First-principles data

According to transition-state theory on r2SCAN+rVV10, tetrakis(dimethylamido)hafnium adsorbed on a full inhibitor layer of octylphosphonic acid (bound by OctPO3H2 + OH* → PC8H17O3* + H* + H2O; 5.0 per nm²), less one molecule per cell, on amorphous HfO2 with 6.7 OH per nm² (1.19 nm² cell, gas at 10 Pa) (remark: not checked against measurements; one patch of a glass that a learned potential made; the reference layer relaxed to a lower form; with estimated vibrations) has a common logarithm of the fraction of sites occupied by the intact molecule at equilibrium at 250 °C, disregarding reactions of -9.1.
According to r2SCAN+rVV10, the reaction O-H* + HfCl4 → O-HfCl3* + HCl at a full inhibitor layer of trimethoxy(propyl)silane (bound by Si(nPr)(OMe)3 + H* → SiC5H13O2* + CH4O; 2.0 per nm²), less one molecule per cell, on amorphous WO₃ slab with a surface OH density of 4.1 per nm², modeling the native oxide on tungsten (surface cell area 1.46 nm²) (remark: not checked against measurements; an unconfirmed saddle; one patch of a glass that a learned potential made) has an apparent activation energy relative to the separated reactants of -0.25 eV, a barrier height measured from the adsorbed state of 1.34 eV and a shift of the transition-state energy by the inhibitor, inhibited less uninhibited surface, each at its best site of 0.57 eV.
At the optB88-vdW//r2SCAN+rVV10 level, the reaction [C4H9S]* + Mo(C6H6)2 → [C4H9S]Mo(C6H6)* + C6H6 at a full inhibitor layer of butanethiol (bound by BuSH → C4H9S* + ½ H2; 6.1 per nm²) on bare W(110) (1.48 nm² cell) (remark: not checked against measurements; a structure isn't fully relaxed; from a constrained structure, not a true saddle) shows an apparent activation energy relative to the separated reactants of 8.74 eV.
According to r2SCAN+rVV10, the reaction Hf(MeCp)2Me2 → Hf(MeCp)Me2* + MeCp* (Hf(MeCp)2Me2 = dimethylbis(methylcyclopentadienyl)hafnium) at a full inhibitor layer of aniline (bound by aniline → C6H6N* + ½ H2; 1.9 per nm²) on bare Ru(0001) (1.57 nm² cell) (remark: not checked against measurements; from a constrained structure, not a true saddle; other bonds change too) has an apparent activation energy relative to the separated reactants of 0.36 eV, a barrier height measured from the adsorbed state of 1.40 eV and a shift of the transition-state energy by the inhibitor, inhibited less uninhibited surface, each at its best site of 3.29 eV.
According to ωB97M-V//r2SCAN+rVV10, the reaction O-H* + Ta(NtBu)(NMe2)3 → O-Ta(NtBu)(NMe2)2* + HNMe2 (Ta(NtBu)(NMe2)3 = (tert-butylimido)tris(dimethylamido)tantalum) at a full inhibitor layer of (dimethylamino)trimethylsilane (bound by SiMe3(NMe2) + H* → SiC3H9* + C2H7N; 2.8 per nm²) on a-SiO₂ with a surface OH coverage of 4.1 per nm² (surface cell area 1.45 nm²) (remark: not checked against measurements; from a constrained structure, not a true saddle; one patch of a glass that a learned potential made; the slab has a lower form) has an apparent activation energy relative to the separated reactants of 1.01 eV, a barrier height measured from the adsorbed state of 1.80 eV and a shift of the transition-state energy by the inhibitor, inhibited less uninhibited surface, each at its best site of 2.26 eV.
At the r2SCAN+rVV10 level, the reaction Si-H* + MoCl5 → Si-Cl* + MoHCl4 at a full inhibitor layer of butanethiol (bound by BuSH + NH2* → C4H9S* + NH3; 3.4 per nm²), less one molecule per cell, on Si(100)-(2×1) surface with one NH₂ and one H per dimer and all NH₂ groups aligned on one side of the row (surface cell area 1.18 nm²) (remark: not checked against measurements; an electron may have moved between the precursor and the surface) shows an apparent activation energy relative to the separated reactants of -0.23 eV, a barrier height measured from the adsorbed state of 0.93 eV and a shift of the transition-state energy by the inhibitor, inhibited less uninhibited surface, each at its best site of 0.38 eV.
According to transition-state theory on r2SCAN+rVV10, the reaction Ru(acac)(CO)2* + H2 → RuH(CO)2* + Hacac on β-Si3N4(0001) with 6.0 OH and 6.0 NH per nm², carrying the product of O-H* + Ru(acac)2(CO)2 → O-Ru(acac)(CO)2* + Hacac (supercell area 1.50 nm², p_gas = 10 Pa) (remark: not checked against measurements; the precursor's own reaction is doubtful; the slab has a lower form) has a log10 of the net rate per site in s⁻¹ at 150 °C, ignoring competing reactions of -3.2, a log10 of the net rate per site in s⁻¹ at 250 °C, ignoring competing reactions of -2.1, a log10 of the net rate per site in s⁻¹ at 350 °C, ignoring competing reactions of -1.4 and a log10 of the net rate per site in s⁻¹ at 450 °C, ignoring competing reactions of -0.9.
According to HSE06-D3(BJ)//r2SCAN+rVV10, the reaction O-H* + HfCl4 → O-HfCl3* + HCl at a full inhibitor layer of butylphosphonic acid (bound by BuPO3H2 → PC4H10O3* + H*; 2.8 per nm²) on wurtzite CoO(0001) with 5.7 bridging OH per nm² (a model of native cobalt oxide) (surface cell area 1.40 nm²) (remark: not checked against measurements; other bonds change too) has a ΔE_rxn (separated reactants → adsorbed products) of -1.56 eV and a ΔE, separated reactants → separated products of -1.19 eV.
At the transition-state theory on rev-vdW-DF2//r2SCAN+rVV10 level, the reaction [C8H17O3P]H* + RuO4 → [C8H17O3P]ORuO2(OH)* at a full inhibitor layer of octylphosphonic acid (bound by OctPO3H2 → PC8H18O3* + ½ H2; 5.4 per nm²) on bare Cu(111) slab (supercell area 1.48 nm², p_gas = 10 Pa) (remark: not checked against measurements; with estimated vibrations) shows an Arrhenius activation energy for reaction from the adsorbed state (250 °C) of 0.94 eV, a log10 of the first-order rate constant for reaction of the adsorbed species, in s⁻¹, at 250 °C of 2.5, a log10 k_r (reverse reaction, k_r in s⁻¹) at 250 °C of -2.8 and a lg of the reactive collision probability at the surface at 250 °C of -10.9.
According to transition-state theory on rev-vdW-DF2//r2SCAN+rVV10, the reaction Hf(MeCp)2Me2 → C14H19Hf* + H* (by C-H scission, on the surface's metal atoms; Hf(MeCp)2Me2 = dimethylbis(methylcyclopentadienyl)hafnium) on bare (100) face of TiN (supercell area 1.78 nm², p_gas = 10 Pa) (remark: this method missed its lab check on sticking probabilities; assumes that the H is carried off; other bonds change too) has a log10 of the net rate per site in s⁻¹ at 150 °C, ignoring competing reactions of -7.3, a log10 of the net rate per site in s⁻¹ at 250 °C, ignoring competing reactions of -6.3, a log10 of the net rate per site in s⁻¹ at 350 °C, ignoring competing reactions of -5.6 and a log10 of the net rate per site in s⁻¹ at 450 °C, ignoring competing reactions of -5.0.
At the transition-state theory on r2SCAN+rVV10 level, H2 adsorbed on disordered RuO2 layer on Ru(0001), with 3.8 OH per nm² (a model of ruthenium's native oxide), carrying the product of O-H* + Mo(NMe2)4 → O-Mo(NMe2)3* + HNMe2 (supercell area 1.57 nm², p_gas = 10 Pa) (remark: not checked against measurements; one patch of a glass that a learned potential made; the precursor's own reaction is doubtful) shows a common logarithm of the fraction of sites occupied by the intact molecule at equilibrium at 250 °C, disregarding reactions of -7.3.
According to transition-state theory on rev-vdW-DF2//r2SCAN+rVV10, the reaction O-H* + MoCl5 → O-MoCl4* + HCl at a full inhibitor layer of octylphosphonic acid (bound by OctPO3H2 → OctPO3H2*; 4.5 per nm²), less one molecule per cell, on amorphous Al2O3 with 7.2 OH per nm² (1.11 nm² cell, gas at 10 Pa) (remark: not checked against measurements; a product has no bond to the surface, and might desorb; a surface atom is drawn up, over an unknown barrier; from a constrained structure, not a true saddle; one patch of a glass that a learned potential made; the reference layer relaxed to a lower form; the slab has a lower form; the true top may be higher; with estimated vibrations) has a log10 of the net rate per site in s⁻¹ at 250 °C, ignoring competing reactions of -8.0, a log10 of the net rate per site in s⁻¹ at 400 °C, ignoring competing reactions of -6.8 and a log10 of the net rate per site in s⁻¹ at 550 °C, ignoring competing reactions of -5.9.
At the transition-state theory on r2SCAN+rVV10 level, the reaction Ge-H* + MoF6 → Ge-F* + MoHF5 on H-terminated Ge(100)-(2×1), one H per surface dimer atom (supercell area 1.28 nm², p_gas = 10 Pa) (remark: this method missed its lab check on sticking probabilities; a higher saddle may lie on the way; an electron probably moves on adsorption; the path was followed in a higher electronic state) shows a log10 of the net rate per site in s⁻¹ at 150 °C, ignoring competing reactions of -5.8, a log10 of the net rate per site in s⁻¹ at 250 °C, ignoring competing reactions of -3.9, a log10 of the net rate per site in s⁻¹ at 350 °C, ignoring competing reactions of -2.9 and a log10 of the net rate per site in s⁻¹ at 450 °C, ignoring competing reactions of -2.4.
According to transition-state theory on r2SCAN+rVV10, the reaction Ta(NMe2)5 → Ta(NMe2)4* + NMe2* (Ta(NMe2)5 = pentakis(dimethylamido)tantalum) at a full inhibitor layer of aniline (bound by aniline → C6H6N* + ½ H2; 3.9 per nm²) on bare c-TaN(100) (distorted) (supercell area 1.54 nm², p_gas = 10 Pa) (remark: not checked against measurements; a structure isn't fully relaxed; from a constrained structure, not a true saddle; its electronic state is in doubt; the ideal slab's distortion is peculiar to this cell; with estimated vibrations) has an Arrhenius activation energy for reaction from the adsorbed state (250 °C) of 6.56 eV, a log10 of the pre-exponential factor for the reaction from the adsorbed state in s⁻¹ at 250 °C of 10.2, a log10 of the first-order rate constant for reaction of the adsorbed species, in s⁻¹, at 250 °C of -53.0 and a lg of the reactive collision probability at the surface at 250 °C of -66.8.
At the transition-state theory on r2SCAN+rVV10 level, H2 adsorbed on a full inhibitor layer of ethanol (bound by EtOH → C2H5O* + ½ H2; 5.4 per nm²) on bare Co(0001) (1.47 nm² cell, gas at 10 Pa) (remark: this method missed its lab check on layers' densities and losses; a bond of the adsorbed molecule is much longer than in the gas) shows a common logarithm of the fraction of sites occupied by the intact molecule at equilibrium at 250 °C, disregarding reactions of -10.0.
According to transition-state theory on optB88-vdW//r2SCAN+rVV10, tricarbonyl(trimethylenemethane)ruthenium adsorbed on a full inhibitor layer of bis(dimethylamino)dimethylsilane (bound by SiMe2(NMe2)2 + H* → SiC4H12N* + C2H7N; 2.0 per nm²) on a-MoO₃ with 4.1 OH/nm² (Mo native oxide model) (surface cell area 1.46 nm²) (remark: not checked against measurements; one patch of a glass that a learned potential made; with estimated vibrations) has a log10 of the molecular desorption rate constant in s⁻¹ at 150 °C of 9.9, a log10 of the molecular desorption rate constant in s⁻¹ at 250 °C of 11.4 and a log10 of the molecular desorption rate constant in s⁻¹ at 350 °C of 12.3.
According to transition-state theory on r2SCAN+rVV10, the reaction MoF6 → MoF4* + F* + F* at a full inhibitor layer of aniline (bound by aniline → C6H6N* + ½ H2; 2.6 per nm²) on bare Mo(110) (1.54 nm² cell, gas at 10 Pa) (remark: not checked against measurements; each molecule is taken to wait as the bound ion; the inhibitors move aside, over an unknown barrier; with estimated vibrations) has a log10 k_r (reverse reaction, k_r in s⁻¹) at 400 °C of 2.8.
At the r2SCAN+rVV10 level, H2 adsorbed on AlN(0001), with NH2 on three in four of the top Al atoms and NH3 on the rest, carrying the product of N-H* + Ru(acac)2(CO)2 → N-Ru(acac)(CO)2* + Hacac (1.00 nm² cell) (remark: the polar slab has an unscreened field; the precursor's own reaction is doubtful) shows a closest H···N contact, H of the molecule to N of the surface of 2.73 Å and a q_Bader of the adsorbed molecule of -0.01 e.
At the transition-state theory on rev-vdW-DF2//r2SCAN+rVV10 level, the reaction Mo(CO)6 → Mo(CO)5* + CO* on bare (100) face of TiC (supercell area 1.21 nm², p_gas = 10 Pa) (remark: this method missed its lab check on sticking probabilities; the saddle may be that of another motion) shows an Arrhenius activation energy for reaction from the adsorbed state (250 °C) of 0.73 eV, a log10 of the first-order rate constant for reaction of the adsorbed species, in s⁻¹, at 250 °C of 7.0, a log10 k_r (reverse reaction, k_r in s⁻¹) at 250 °C of 6.3 and a log10(r_fwd / s⁻¹) per site at 250 °C, reverse reaction neglected of 1.7.
According to transition-state theory on optB88-vdW//r2SCAN+rVV10, the reaction Ru(C6H6)(chd·H)* + H2 → RuH(C6H6)* + chd·H2 on amorphous TiO2 with 4.1 OH per nm², carrying the product of O-H* + Ru(C6H6)(chd) → O-Ru(C6H6)(chd·H)* (1.46 nm² cell, gas at 10 Pa) (remark: not checked against measurements; a lower path may exist; one patch of a glass that a learned potential made) has a log10 of the net rate per site in s⁻¹ at 150 °C, ignoring competing reactions of -7.0, a log10 of the net rate per site in s⁻¹ at 250 °C, ignoring competing reactions of -4.7, a log10 of the net rate per site in s⁻¹ at 350 °C, ignoring competing reactions of -3.1 and a log10 of the net rate per site in s⁻¹ at 450 °C, ignoring competing reactions of -1.9.
According to HSE06-D3(BJ)//r2SCAN+rVV10, the reaction Ru(dmpd)* + H2 → RuH* + Hdmpd on hydroxylated monoclinic ZrO2(-111), with 4.5 bridging OH per nm², carrying the product of O-H* + Ru(dmpd)2 → O-Ru(dmpd)* + Hdmpd (surface cell area 1.33 nm²) (remark: not checked against measurements; a structure isn't fully relaxed; the precursor's own reaction is doubtful) has a ΔE, separated reactants → separated products of 3.14 eV and an energy of desorption of the volatile product of 3.09 eV.
At the rev-vdW-DF2//r2SCAN+rVV10 level, the reaction [C5H4N]* + MoO2Cl2 → Cl* + [C5H4N]MoO2Cl* at a full inhibitor layer of pyridine (bound by pyridine → C5H4N* + ½ H2; 4.2 per nm²) on bare Pt(111) slab (surface cell area 1.67 nm²) (remark: not checked against measurements; an unconfirmed saddle) shows an apparent activation energy relative to the separated reactants of 1.11 eV.
At the transition-state theory on r2SCAN+rVV10 level, the reaction Si(nPr)(OMe)3 → Si(nPr)(OMe)2* + OMe* (with one of the surface's OH pulled off it and onto the Si in the product's settled form, so that the unit has no bond to the surface; Si(nPr)(OMe)3 = trimethoxy(propyl)silane) on Cu₂O(100) with 5.6 bridging OH/nm² (model of native copper oxide) (supercell area 1.43 nm², p_gas = 10 Pa) (remark: this method missed its lab check on sticking probabilities; a lower path may exist; a product has no bond to the surface, and might desorb; the product can fall back, so it assumes a further step that takes 1 s; with estimated vibrations) shows a log10 of the net rate per site in s⁻¹ at 150 °C, ignoring competing reactions of -4.4, a log10 of the net rate per site in s⁻¹ at 250 °C, ignoring competing reactions of -6.0, a log10 of the net rate per site in s⁻¹ at 350 °C, ignoring competing reactions of -7.9 and a log10 of the net rate per site in s⁻¹ at 450 °C, ignoring competing reactions of -9.2.